[LAK on r²SCAN geometries] amorphous InGaZnO4 quenched at 270 K/ps, O atom (bonded to 1 In and 2 Ga; 3.43 Å from the defect) at an O vacancy (charge 0; the missing O was bonded to 1 In and 2 Ga; nearest metals Ga at 1.7 Å, In at 2.0 Å, Ga at 2.1 Å, Ga at 3.0 Å and Zn at 3.3 Å) (remark: such values missed their lab check; a learned potential made the glass): C_Q (e²qQ/h) of ¹⁷O = 4.33 MHz